* rock-salt HoAs(100) on a trigonal Te(10-10) substrate, lattice match 2: r2SCAN+rVV10 (remark: this method failed a lab check: work of separation) work of separation 0.534 J/m²